Calculated properties

Formula & Symmetry & Functional & Remark & Result \\
\hline
film of BaHfN₂(001) [P4/nmm] on CuAlO₂(10-10) [P6₃/mmc] & - & r²SCAN+rVV10 with HSE06 band edges & - & E_v(BaHfN₂) - E_v(CuAlO₂) 2.77 eV; E_c(BaHfN₂) - E_c(CuAlO₂) 1.41 eV \\
CaS(100) [Fm-3m]/Na₃P(10-11) [P6₃/mmc] & - & r²SCAN+rVV10 & - & work of interfacial separation 0.534 J/m^2; minimum distance across the interface d_min 2.67 angstrom; interfacial dipole energy 0.905 eV \\
a-La₀.₇Si₀.₃O₁.₆₅/GaN & - & r²SCAN with hybrid band edges & a learned potential made the glass & E_v(GaN) - E_v(La₀.₇Si₀.₃O₁.₆₅) 0.392 eV \\
TiSi₂(001) [Cmcm] deposited on BaAl₂Te₄(100) [P4/nbm] & - & r²SCAN+rVV10 with HSE06 band edges & this method failed a lab check: a barrier's change between two metals on one substrate & Schottky barrier to the conduction band 0.407 eV; Schottky barrier to the valence band 1.60 eV \\
AuZr/a-HfO₂ interface & - & r²SCAN with HSE06 band edges & a learned potential made the glass; doubtful & Schottky barrier to the valence band 4.25 eV \\
Bi₂Ru₂O₇(111) [Fd-3m]/HfS₂(0001) [P-3m1] & - & r²SCAN+rVV10 & - & minimum distance across the interface d_min 2.66 angstrom; interfacial dipole energy -1.49 eV \\
ZnAl₂Se₄(001) [I-4]/AlInN₂(100) [Pmc2₁] [wurtzite (11-20)], lattice match 2 & - & r²SCAN+rVV10 & - & work of interfacial separation 1.33 J/m^2; minimum distance across the interface d_min 1.81 angstrom; interfacial dipole energy 0.994 eV \\
1L-PdSe₂/Zn(10-10) interface & - & r²SCAN+rVV10 with HSE06 band edges & this method failed a lab check: a barrier's change between two contacts, against spectra & Schottky barrier to the conduction band 0.802 eV; Schottky barrier to the valence band 1.44 eV \\
film of Ge(111) [Fd-3m] on SnS(100) [Pnma] & - & r²SCAN+rVV10 with HSE06 band edges & - & E_v(Ge) - E_v(SnS) 0.683 eV; E_c(Ge) - E_c(SnS) 0.125 eV \\
Rh(100) [Fm-3m] deposited on Ba₂SnO₄(001) [I4/mmm] & - & r²SCAN+rVV10 with HSE06 band edges & this method failed a lab check: a barrier's change between two metals on one substrate & Schottky barrier to the conduction band 1.79 eV; Schottky barrier to the valence band 2.63 eV \\
β-(InₓGa₁₋ₓ)₂O₃ (x = 0.125)/β-AlₓIn₁₋ₓGaO₃ (x = 0.75) on a (−201) β-Ga₂O₃ substrate & - & a dielectric-dependent hybrid+SOC & - & E_c(β-Al₀.₇₅In₀.₂₅GaO₃) - E_c(β-In₀.₂₅Ga₁.₇₅O₃) 0.560 eV; calculated energy gap of β-In₀.₂₅Ga₁.₇₅O₃ 4.87 eV; calculated energy gap of β-Al₀.₇₅In₀.₂₅GaO₃ 5.53 eV \\
CuS₂(100) [Pa-3]/TiN(100) [Fm-3m] & - & r²SCAN+rVV10 & - & work of interfacial separation 1.47 J/m^2; minimum distance across the interface d_min 2.51 angstrom; ΔΦ (CuS₂ relative to TiN) 2.65 eV \\
MoNi/a-ZrO₂ interface & - & r²SCAN with HSE06 band edges & a learned potential made the glass; doubtful & Schottky barrier to the valence band 3.71 eV \\
YIn(BO3)2 & R-3 & DFT-r2SCAN & - & total magnetic moment per atom 0.00 Bohr magnetons per atom \\
film of CdS(110) [F-43m] on SrBi₂O₄(100) [C2/m], lattice match 2 & - & r²SCAN+rVV10 with HSE06 band edges & - & E_v(CdS) - E_v(SrBi₂O₄) -0.0851 eV; E_c(CdS) - E_c(SrBi₂O₄) -1.51 eV \\
NbSi₂(0001) [P6₂22] deposited on CaO₂H₂(0001) [P-3m1] & - & r²SCAN+rVV10 with HSE06 band edges & this method failed a lab check: a barrier's change between two metals on one substrate & Schottky barrier to the conduction band 1.50 eV; Schottky barrier to the valence band 4.64 eV \\
Ru2Si on BP(001) & - & DFT-r2SCAN & - & interface energy per unit area 1.29 J/m^2 \\
CoSi₂(110) [Fm-3m]/W(110) [Im-3m], lattice match 2 & - & r²SCAN+rVV10 & - & work of interfacial separation 4.81 J/m^2; minimum distance across the interface d_min 2.50 angstrom; ΔΦ (CoSi₂ relative to W) -0.0108 eV \\
Al(111) [Fm-3m] deposited on Ba₃As₂O₈(0001) [R-3m] & - & r²SCAN+rVV10 with HSE06 band edges & this method failed a lab check: a barrier's change between two metals on one substrate & Schottky barrier to the conduction band 1.21 eV; Schottky barrier to the valence band 5.06 eV \\
Pm-3m TmAu(110) on P21/c As2Se3(010) & - & r²SCAN+rVV10 & this method failed a lab check: work of separation & work of interfacial separation 1.74 J/m^2 \\
Na(100) [Im-3m]/ZrB₁₂(100) [Fm-3m] & - & r²SCAN+rVV10 & - & work of interfacial separation 1.38 J/m^2; minimum distance across the interface d_min 2.44 angstrom; ΔΦ (Na relative to ZrB₁₂) -2.21 eV \\
MgS(100) [Fm-3m]/CuAlTe₂(110) [I-42d] & - & r²SCAN+rVV10 & - & work of interfacial separation 0.271 J/m^2; minimum distance across the interface d_min 2.35 angstrom; interfacial dipole energy -1.58 eV \\
Ca₃PN(100) [Pm-3m]/Na₂HgO₂(001) [I4/mmm], lattice match 2 & - & r²SCAN+rVV10 & - & work of interfacial separation 0.590 J/m^2; minimum distance across the interface d_min 2.27 angstrom; interfacial dipole energy 0.966 eV \\
Sn(100) [I4₁/amd]/Sr₃SnO(110) [Pm-3m] & - & r²SCAN+rVV10 & - & work of interfacial separation 1.18 J/m^2; minimum distance across the interface d_min 2.86 angstrom; ΔΦ (Sn relative to Sr₃SnO) 2.16 eV \\
film of SrSnO₃(101) [Pnma] on Ge(100) [Fd-3m], lattice match 3 & - & r²SCAN+rVV10 with HSE06 band edges & - & E_v(SrSnO₃) - E_v(Ge) -3.00 eV; E_c(SrSnO₃) - E_c(Ge) -0.101 eV \\
Fm-3m NaCl(110) on Fdd2 Sr3As4(010), fit 2 & - & r²SCAN+rVV10 & - & work of interfacial separation 0.558 J/m^2; minimum distance across the interface d_min 2.83 angstrom; interfacial dipole energy -0.128 eV \\
Na(110) [Im-3m]/CaMg₂Sb₂(0001) [P-3m1] & - & r²SCAN+rVV10 & - & minimum distance across the interface d_min 3.16 angstrom; interfacial dipole energy 0.153 eV \\
ZrTe₅(010) [Cmcm]/Cu(110) [Fm-3m], lattice match 2 & - & r²SCAN+rVV10 & - & work of interfacial separation 1.00 J/m^2; minimum distance across the interface d_min 2.39 angstrom; ΔΦ (ZrTe₅ relative to Cu) 0.254 eV \\
bilayer with CdI₂ on top of WSSe & - & HSE06 with r²SCAN's spin-orbit shift & - & calculated energy gap of WSSe 1.90 eV; calculated energy gap of CdI₂ 3.12 eV \\
Fm-3m Pt(110) on P-4m2 AlInAs2(112) [zincblende (110)], fit 3 & - & r²SCAN+rVV10 & this method failed a lab check: work of separation & work of interfacial separation 3.13 J/m^2 \\
TiAl(101) [P4/mmm] deposited on ZnGeN₂(010) [Pna2₁] & - & r²SCAN+rVV10 with HSE06 band edges & this method failed a lab check: a barrier's change between two metals on one substrate & Schottky barrier to the conduction band 0.970 eV; Schottky barrier to the valence band 2.29 eV \\
Al(100) [Fm-3m] deposited on MgMoO₄(110) [C2/m] & - & r²SCAN+rVV10 with HSE06 band edges & this method failed a lab check: a barrier's change between two metals on one substrate & Schottky barrier to the conduction band 0.489 eV; Schottky barrier to the valence band 4.63 eV \\